DFT results

r2SCAN gives a substitutional phosphorus impurity at the tellurium site next to a hydrogen interstitial (P<sub>Te</sub>–H<sub>i</sub>) in zinc-blende CdTe [F-43m] (charge 0, C3v symmetry, local vibrational mode: the highest of 4, mainly a stretch of P-H) (remark: the structure may be metastable in r2SCAN) a ν<sub>anh</sub>(0→1) of the uncoupled mode of 2188 cm⁻¹, a first overtone ν<sub>02</sub> (anharmonic) of 4285 cm⁻¹, an anharmonic fundamental frequency with H replaced by D of 1590 cm⁻¹, an anharmonicity-corrected H/D isotopic wavenumber ratio of 1.376 and a relative anharmonic shift from the harmonic wavenumber of -4.3 %.
r2SCAN gives an arsenic-on-boron antisite defect next to a hydrogen interstitial (As<sub>B</sub>–H<sub>i</sub>) in cubic BAs [F-43m] (charge -1, C3v symmetry, local vibrational mode: the highest of 2, mainly a stretch of As-H) (remark: the neighbours' giving way would lower it by roughly 2%) a ν<sub>anh</sub>(0→1) of the uncoupled mode of 1785 cm⁻¹, a first overtone ν<sub>02</sub> (anharmonic) of 3506 cm⁻¹, an anharmonic fundamental frequency with H replaced by D of 1281 cm⁻¹, an anharmonicity-corrected H/D isotopic wavenumber ratio of 1.393 and a relative anharmonic shift from the harmonic wavenumber of -3.8 %.
r2SCAN gives a substitutional silicon impurity at the aluminum site next to a hydrogen interstitial (Si<sub>Al</sub>–H<sub>i</sub>) in θ-Al<sub>2</sub>O<sub>3</sub> [C2/m] (charge 0, C1 symmetry, local vibrational mode: the highest of 3, mainly a stretch of Si-H) (remark: the neighbours' giving way would lower it by roughly 1%) a ν<sub>anh</sub>(0→1) of the uncoupled mode of 2191 cm⁻¹, a first overtone ν<sub>02</sub> (anharmonic) of 4349 cm⁻¹, an anharmonic fundamental frequency with H replaced by D of 1576 cm⁻¹, an anharmonicity-corrected H/D isotopic wavenumber ratio of 1.391 and a relative anharmonic shift from the harmonic wavenumber of -1.5 %.